DFT results

Bi3O2Se3 [I4/mmm], holes / r2SCAN with spin–orbit coupling (remark: The undoped crystal's own electrons and holes change the coefficient by 10 μV/K or more up to 10¹⁹ per cm³ at 300 K, up to 10²⁰ at 600 K and up to 10²⁰ at 900 K, and the second set's often at heavier doping and lower temperature too. Those values, of which some even have their sign reversed, hang on the gap, and on giving electrons and holes the same relaxation time. r2SCAN usually makes a gap too narrow) / highest power factor over relaxation time (with a coefficient of at least 100 microvolt per K, 300 K): 15 ×10¹⁰ W/(m K² s)
C2H2BrN3Zn [P21/c], hole carriers / r2SCAN with spin–orbit coupling (remark: The holes are so heavy that they may hop rather than move in bands, which the calculation assumes) / highest power factor over relaxation time (300 K): 5.0 ×10¹⁰ W/(m K² s) / highest power factor over relaxation time (600 K): 4.3 ×10¹⁰ W/(m K² s) / highest power factor over relaxation time (900 K): 3.8 ×10¹⁰ W/(m K² s)
Ba3YInS6 [R-3c], electrons / r2SCAN with spin–orbit coupling / highest power factor over relaxation time (300 K): 12 ×10¹⁰ W/(m K² s) / highest power factor over relaxation time (600 K): 23 ×10¹⁰ W/(m K² s) / highest power factor over relaxation time (900 K): 28 ×10¹⁰ W/(m K² s)
X2-Lu2SiO5 [C2/c], holes / HSE06 with spin–orbit coupling / highest power factor over relaxation time (900 K): 17 ×10¹⁰ W/(m K² s)
AgSeF5 [Cc], hole carriers / r2SCAN with spin–orbit coupling (remark: The holes are so heavy that they may hop rather than move in bands, which the calculation assumes) / highest power factor over relaxation time (600 K): 6.3 ×10¹⁰ W/(m K² s) / highest power factor over relaxation time (900 K): 5.2 ×10¹⁰ W/(m K² s)
Y3CuGeS7 [P63], electrons as charge carriers / r2SCAN with spin–orbit coupling / highest power factor over relaxation time (300 K): 14 ×10¹⁰ W/(m K² s) / highest power factor over relaxation time (600 K): 28 ×10¹⁰ W/(m K² s)
GaAlSbAs [R3m], electrons as charge carriers / HSE06 with spin–orbit coupling / highest power factor over relaxation time (with a coefficient of at least 100 microvolt per K, 300 K): 0.67 ×10¹⁰ W/(m K² s) / highest power factor over relaxation time (with a coefficient of at least 100 microvolt per K, 900 K): 5.2 ×10¹⁰ W/(m K² s)
K2Sn2S5 [C2/c], hole carriers / r2SCAN with spin–orbit coupling / highest power factor over relaxation time (600 K): 19 ×10¹⁰ W/(m K² s)
Bi2Te3-type In2Te3, hole carriers / r2SCAN with spin–orbit coupling (remark: The undoped crystal's own electrons and holes change the coefficient by 10 μV/K or more up to 10²¹ per cm³ at 300 K, up to 10²¹ at 600 K and up to 10²¹ at 900 K, and the second set's often at heavier doping and lower temperature too. Those values hang on the overlap, and on giving electrons and holes the same relaxation time. r2SCAN can close a real gap. HSE06 gives these bands no gap) / highest power factor over relaxation time (900 K): 0.68 ×10¹⁰ W/(m K² s)
BiSb3Te6 [R3m], holes / HSE06 with spin–orbit coupling / highest power factor over relaxation time (300 K): 17 ×10¹⁰ W/(m K² s) / highest power factor over relaxation time (600 K): 30 ×10¹⁰ W/(m K² s) / highest power factor over relaxation time (900 K): 39 ×10¹⁰ W/(m K² s)
W3Se2S4 [P3m1], electrons / HSE06 with spin–orbit coupling / highest power factor over relaxation time (with a coefficient of at least 100 microvolt per K, 600 K): 25 ×10¹⁰ W/(m K² s)
CuGa2AsSe2 [I-4m2], hole carriers / HSE06 with spin–orbit coupling / highest power factor over relaxation time (with a coefficient of at least 100 microvolt per K, 600 K): 30 ×10¹⁰ W/(m K² s)
CdIn4Sb4Se [R3m], hole carriers / r2SCAN with spin–orbit coupling (remark: The undoped crystal's own electrons and holes change the coefficient by 10 μV/K or more up to 10¹⁸ per cm³ at 300 K, up to 10¹⁹ at 600 K and up to 10²⁰ at 900 K, and the second set's often at heavier doping and lower temperature too. Those values, of which some even have their sign reversed, hang on the gap, and on giving electrons and holes the same relaxation time. r2SCAN can close a real gap. HSE06 gives these bands a gap of 0.09 eV) / highest power factor over relaxation time (with a coefficient of at least 100 microvolt per K, 300 K): 1.4 ×10¹⁰ W/(m K² s) / highest power factor over relaxation time (with a coefficient of at least 100 microvolt per K, 600 K): 3.1 ×10¹⁰ W/(m K² s) / highest power factor over relaxation time (with a coefficient of at least 100 microvolt per K, 900 K): 14 ×10¹⁰ W/(m K² s)
Ge4As2Te7 [R-3m], hole carriers / r2SCAN with spin–orbit coupling (remark: The undoped crystal's own electrons and holes change the coefficient by 10 μV/K or more up to 10¹⁸ per cm³ at 300 K, up to 10¹⁹ at 600 K and up to 10²⁰ at 900 K, and the second set's often at heavier doping and lower temperature too. Those values hang on the gap, and on giving electrons and holes the same relaxation time. r2SCAN can close a real gap) / highest power factor over relaxation time (300 K): 24 ×10¹⁰ W/(m K² s) / highest power factor over relaxation time (600 K): 51 ×10¹⁰ W/(m K² s) / highest power factor over relaxation time (900 K): 63 ×10¹⁰ W/(m K² s)
CsSb2S4 [P-1], hole carriers / r2SCAN with spin–orbit coupling / highest power factor over relaxation time (900 K): 20 ×10¹⁰ W/(m K² s)
Bi4Se5S [C2/m], hole carriers / r2SCAN with spin–orbit coupling (remark: The undoped crystal's own electrons and holes change the coefficient by 10 μV/K or more up to 10²⁰ per cm³ at 300 K, up to 10²¹ at 600 K and up to 10²¹ at 900 K, and the second set's often at heavier doping and lower temperature too. Those values, of which some even have their sign reversed, hang on the overlap, and on giving electrons and holes the same relaxation time. r2SCAN can close a real gap. HSE06 gives these bands a gap of 0.07 eV) / highest power factor over relaxation time (with a coefficient of at least 100 microvolt per K, 300 K): 11 ×10¹⁰ W/(m K² s)
LaTeF [P63/mmc], electrons as charge carriers / r2SCAN with spin–orbit coupling / highest power factor over relaxation time (600 K): 8.4 ×10¹⁰ W/(m K² s)
CaMgO2 [Pnma], electrons as charge carriers / HSE06 with spin–orbit coupling / highest power factor over relaxation time (with a coefficient of at least 100 microvolt per K, 600 K): 7.7 ×10¹⁰ W/(m K² s)
alpha-GeTe [R3m], electrons as charge carriers / HSE06 with spin–orbit coupling / highest power factor over relaxation time (with a coefficient of at least 100 microvolt per K, 300 K): 10 ×10¹⁰ W/(m K² s)
stannite CuZn2InSe4, hole carriers / HSE06 with spin–orbit coupling / highest power factor over relaxation time (300 K): 9.2 ×10¹⁰ W/(m K² s) / highest power factor over relaxation time (600 K): 33 ×10¹⁰ W/(m K² s) / highest power factor over relaxation time (900 K): 59 ×10¹⁰ W/(m K² s)
PdGeSeS2 [C2/m], hole carriers / r2SCAN with spin–orbit coupling (remark: The undoped crystal's own electrons and holes change the coefficient by 10 μV/K or more up to 10¹⁸ per cm³ at 900 K, and the second set's often at heavier doping and lower temperature too. Those values hang on the gap, and on giving electrons and holes the same relaxation time. r2SCAN usually makes a gap too narrow) / highest power factor over relaxation time (300 K): 6.6 ×10¹⁰ W/(m K² s) / highest power factor over relaxation time (600 K): 18 ×10¹⁰ W/(m K² s) / highest power factor over relaxation time (900 K): 29 ×10¹⁰ W/(m K² s)
WMo2S6 [P3m1], hole carriers / r2SCAN with spin–orbit coupling (remark: The undoped crystal's own electrons and holes change the coefficient by 10 μV/K or more up to 10¹⁸ per cm³ at 900 K, and the second set's often at heavier doping and lower temperature too. Those values hang on the gap, and on giving electrons and holes the same relaxation time. r2SCAN usually makes a gap too narrow. HSE06 gives these bands a gap of 1.45 eV) / highest power factor over relaxation time (300 K): 3.8 ×10¹⁰ W/(m K² s) / highest power factor over relaxation time (600 K): 11 ×10¹⁰ W/(m K² s) / highest power factor over relaxation time (900 K): 20 ×10¹⁰ W/(m K² s)
HfTe5 [Cmcm], hole carriers / HSE06 with spin–orbit coupling / highest power factor over relaxation time (with a coefficient of at least 100 microvolt per K, 300 K): 8.7 ×10¹⁰ W/(m K² s) / highest power factor over relaxation time (with a coefficient of at least 100 microvolt per K, 600 K): 31 ×10¹⁰ W/(m K² s)
antiperovskite PdCu3N, electrons as charge carriers / HSE06 with spin–orbit coupling / highest power factor over relaxation time (300 K): 15 ×10¹⁰ W/(m K² s) / highest power factor over relaxation time (600 K): 33 ×10¹⁰ W/(m K² s) / highest power factor over relaxation time (900 K): 57 ×10¹⁰ W/(m K² s)
W3MoSe4S4 [P-6m2], hole carriers / r2SCAN with spin–orbit coupling (remark: The undoped crystal's own electrons and holes change the coefficient by 10 μV/K or more up to 10¹⁹ per cm³ at 900 K, and the second set's often at heavier doping and lower temperature too. Those values hang on the gap, and on giving electrons and holes the same relaxation time. r2SCAN usually makes a gap too narrow. HSE06 gives these bands a gap of 0.95 eV) / highest power factor over relaxation time (300 K): 2.6 ×10¹⁰ W/(m K² s) / highest power factor over relaxation time (600 K): 9.8 ×10¹⁰ W/(m K² s) / highest power factor over relaxation time (900 K): 21 ×10¹⁰ W/(m K² s)
Zn5SeS4 [P3m1], hole carriers / r2SCAN with spin–orbit coupling / highest power factor over relaxation time (with a coefficient of at least 100 microvolt per K, 300 K): 1.5 ×10¹⁰ W/(m K² s) / highest power factor over relaxation time (with a coefficient of at least 100 microvolt per K, 600 K): 7.6 ×10¹⁰ W/(m K² s)
AlPSe4 [P-42c], electrons / HSE06 with spin–orbit coupling / highest power factor over relaxation time (300 K): 3.6 ×10¹⁰ W/(m K² s) / highest power factor over relaxation time (600 K): 8.9 ×10¹⁰ W/(m K² s) / highest power factor over relaxation time (900 K): 13 ×10¹⁰ W/(m K² s)
MgZn4Se5 [P3m1], electrons as charge carriers / HSE06 with spin–orbit coupling / highest power factor over relaxation time (300 K): 1.5 ×10¹⁰ W/(m K² s) / highest power factor over relaxation time (600 K): 3.7 ×10¹⁰ W/(m K² s)
Mg5Te4Se [P3m1], holes / HSE06 with spin–orbit coupling / highest power factor over relaxation time (with a coefficient of at least 100 microvolt per K, 300 K): 1.2 ×10¹⁰ W/(m K² s) / highest power factor over relaxation time (with a coefficient of at least 100 microvolt per K, 600 K): 11 ×10¹⁰ W/(m K² s)
CaGe2 [P-3m1], electrons as charge carriers / HSE06 with spin–orbit coupling / highest power factor over relaxation time (300 K): 5.1 ×10¹⁰ W/(m K² s) / highest power factor over relaxation time (600 K): 19 ×10¹⁰ W/(m K² s) / highest power factor over relaxation time (900 K): 41 ×10¹⁰ W/(m K² s)
LaSeF [P63/mmc], electrons / r2SCAN with spin–orbit coupling / highest power factor over relaxation time (900 K): 15 ×10¹⁰ W/(m K² s)
Sb2SiTe4 [R-3m], electrons as charge carriers / r2SCAN with spin–orbit coupling (remark: The undoped crystal's own electrons and holes change the coefficient by 10 μV/K or more up to 10¹⁹ per cm³ at 300 K, up to 10²⁰ at 600 K and up to 10²⁰ at 900 K, and the second set's often at heavier doping and lower temperature too. Those values, of which some even have their sign reversed, hang on the gap, and on giving electrons and holes the same relaxation time. r2SCAN usually makes a gap too narrow. HSE06 gives these bands a gap of 0.13 eV) / highest power factor over relaxation time (with a coefficient of at least 100 microvolt per K, 300 K): 7.8 ×10¹⁰ W/(m K² s)